[GGA-PBEsol] SnCdSeTe (space group R3m), (11-20) surface, 8.5 Å film: surface energy = 0.30 J/m2
[MACE-MPA-0 (machine-learned potential)] alpha-cristobalite SiO₂ (0 0 1), 8.8 Å thick film: surface energy = 1.90 J/m2; vs experimental value: SiO2 (phase not stated): mean surface energy 0.287 J/m² (surface free energy in vacuo)
[GGA-PBE] HfTiO₄ (1 0 0) (space group #51), 5.8 Å thick film (remark: doubtful: it includes the strain energy of another functional's geometry): surface energy = 0.85 J/m2
[GGA-PBEsol] In₃As₂Sb (1 0 0) (space group #119), 8.8 Å thick film: surface energy = 0.49 J/m2
[GGA-PBEsol] Fe₂As (1 0 0) (space group #129), 7.1 Å thick film: surface energy = 1.76 J/m2
[MACE-MPA-0 (machine-learned potential)] Li₃Ga₂AlO₆ (1 0 0) (space group #12), 12.9 Å thick film: surface energy = 1.47 J/m2
[r²SCAN] TiTaGe2Si2 (space group C2), (100) surface, 8.5 Å film (remark: doubtful: it includes the strain energy of another functional's geometry): surface energy = 1.75 J/m2
[LDA] CaCo₂P₂ (1 0 0) (space group #139), 5.7 Å thick film (remark: doubtful: it includes the strain energy of another functional's geometry): surface energy = 1.71 J/m2
[TPSS] In₂Ga₃PAs₄ (1 0 0) (space group #119), 6.1 Å thick film (remark: doubtful: it includes the strain energy of another functional's geometry): surface energy = 0.57 J/m2
[MACE-MPA-0 (machine-learned potential)] KLuF₄ (11-20) (space group #166), 7.7 Å thick film: surface energy = 0.35 J/m2
[r²SCAN] fluorite-type CoSi2 (space group Fm-3m), (111) surface, 18.6 Å film (remark: doubtful: it includes the strain energy of another functional's geometry): surface energy = 1.65 J/m2
[vdW-DF-C09] NbS2 (space group P42/mnm), (001) surface, 6.6 Å film (remark: doubtful: it includes the strain energy of another functional's geometry): surface energy = 1.14 J/m2